Calculated properties

Ru (ruthenium) (space group #194), Mn_Ru + O_i defect complex, 96-site supercell | DFT-r2SCAN | Mn-O distance (in the most stable configuration found): 1.77 Å
NiAl (nickel monoaluminide) (space group #221), Mn_Al–O_Ni pair with O off-center, CsCl type structure, 108-site supercell | DFT-r2SCAN | Mn-O distance (in the most stable configuration found): 2.11 Å